DFT results

Crystal	Symmetry	Case	Functional	Result
Ti3Mg5	Pmmm	-	DFT-PBEsol	density of states within about 0.2 eV of the Fermi level 0.984 states/eV per atom; spin polarisation near the Fermi level -3.58 %; largest spin moment on one atom 0.767 μB
fluorite-type LuH2	Fm-3m	+4.5% shear strain between [001] and [110]	vdW-DF2	density of states within about 0.2 eV of the Fermi level 0.214 states/eV per atom; mean Fermi velocity 6.657 10⁵ m/s; Drude plasma energy (mean over directions) 4.819 eV; resistivity times mean free path, ρλ (mean over directions) 14.50 10⁻¹⁶ Ω m²; energy relative to the unstrained cell 4.838 meV/atom; shear stress 3.128 GPa